Calculated properties

Calculations on monoclinic Nb1 O5 V1 (space group P2_1/m, #11) with vdW-DF yield a hole mass (harmonic mean over directions) of 2.188 m_e. With HSE06 hybrid DFT, we obtain for the (11-20) facet of trigonal Al3 As2 Ga1 Sb2 (space group P3m1, #156) (8.3 Å film) an electron affinity of 3.60 eV. With HISS+SOC, we obtain for the (010) facet of orthorhombic magnesium ditelluride (space group Pnnm, #58) (7.0 Å film) an electron affinity of 3.76 eV. With SevenNet-l3i5 (machine-learned potential), we obtain for orthorhombic Au4 Bi4 O4 S1 Se3 (space group Imm2, #44) a volume of 19.5 Å³ per atom. With r2SCAN meta-GGA, we obtain for Sn at the Si position in trigonal Fe5 Si1 (space group P-3m1, #164) (1 in 6) a density of states within about 0.4 eV of the Fermi level of 0.633 states/eV per atom, a spin polarisation near the Fermi level of -34.99 %, a net spin moment of the cell of 70.28 μB and a largest spin moment on one atom of 2.581 μB. Calculations on a neutral Ga-on-Sc antisite defect in hexagonal Ga5 Pt1 Sc3 (space group P-62m, #189) (27-atom cell) with r2SCAN meta-GGA yield a mean outward shift of the defect site's first shell of neighbours of -0.011 Å and a largest shift of a host atom of 0.139 Å. With r2SCAN meta-GGA, we obtain for orthorhombic C7 Hf4 Nb2 Ti1 (space group Imm2, #44) a lattice constant a of 3.220 Å, a lattice constant b of 4.554 Å and a lattice constant c of 22.53 Å. With r2SCAN meta-GGA, we obtain for hexagonal Ag1 Ca2 (space group P-62m, #189) a density of states within about 0.4 eV of the Fermi level of 0.670 states/eV per atom. With rev-vdW-DF2, we obtain for Ta substituting for Y in ThSi2-type YSi2 (space group I41/amd) (5.56% Ta) a density of states within about 0.4 eV of the Fermi level of 0.444 states/eV per atom. With HSE06 hybrid DFT, we obtain for L10 VRh a density of states within about 0.2 eV of the Fermi level of 0.800 states/eV per atom and a mean Fermi velocity of 5.802 10⁵ m/s. Calculations on the (11-20) facet of rhombohedral Ba1 Cu2 In1 (space group R-3m, #166) (4.5 Å film) with r2SCAN meta-GGA yield a surface energy of 0.77 J/m². With PET-OMat-S (machine-learned potential), we obtain for Ru at the Rh position (4-fold site) in orthorhombic La2 P4 Pt1 Rh3 (space group C222, #21) (1 in 9) a substitution energy of 0.27 eV. Calculations on the (010) facet of monoclinic F1 Mo1 Na1 O3 (space group P2_1/m, #11) (3.7 Å film) with DFT (PBEsol) yield a surface energy of 0.27 J/m². With HSE06 hybrid DFT, we obtain for a neutral Ag-on-Ni antisite defect (site 3 of 3) in orthorhombic Ag1 Al8 Ni6 Pt1 (space group Cmmm, #65) (32-atom cell, from the pure elements) (remark: doubtful: it includes the strain energy of another functional's geometry) a formation energy of 1.72 eV. Calculations on a (001)-oriented slab of Co1 Mo1 Ni2 (about 8 Å thick ({0001} on the underlying hexagonal axes)) with BEEF-vdW yield a work function of 5.26 eV. Calculations on W substituting for Ga in zinc-blende GaAs (space group F-43m) (1 in 16) with DFT-LDA yield a net spin moment of the cell of 1.074 μB and a largest spin moment on one atom of 0.682 μB. With r2SCAN meta-GGA, we obtain for a neutral As vacancy (site 1 of 2) in monoclinic As6 Sc5 Ti1 (space group C2/m, #12) (36-atom cell, from the pure elements) a formation energy of 3.48 eV. Calculations on monoclinic Cd2 Mg2 S3 Se2 Zn1 (space group Cm, #8) with sX-LDA (remark: doubtful: it includes the strain energy of another functional's geometry) yield an energy of mixing from Cd4ZnS3Se2 and Mg4ZnS3Se2 in the Cm structure of 1.676 meV/atom. Calculations on K substituting for Rb in RbMg4Bi3 (space group P4/mmm) (1 in 4) with DFT-LDA yield a theoretical widest gap near the Fermi level of 0.334 eV and a theoretical gap between filled and empty levels of 0.334 eV. With rev-vdW-DF2, we obtain for a neutral C vacancy in hexagonal C1 N4 Nb3 Ti2 (space group P-6m2, #187) (40-atom cell, from the pure elements) (remark: doubtful: it includes the strain energy of another functional's geometry) a formation energy of 0.76 eV. Calculations on Ca2AuGa (space group Amm2) with OFR2 (remark: doubtful: it includes the strain energy of another functional's geometry) yield a formation energy of -0.60 eV per atom. With DFT-LDA, we obtain for Mg2Pd5PtB (space group I4mm) a density of states within about 0.4 eV of the Fermi level of 0.504 states/eV per atom. Calculations on a two-dimensional (2D) nanosheet of Ge1 In1 Te3 with DFT (PBEsol) yield an ionization potential of 5.22 eV. With r2SCAN+SOC, we obtain for the (110) surface of ZrVAg (space group P4/nmm) (8.6 Å film) (remark: doubtful: it includes the strain energy of another functional's geometry) a surface energy of 1.74 J/m².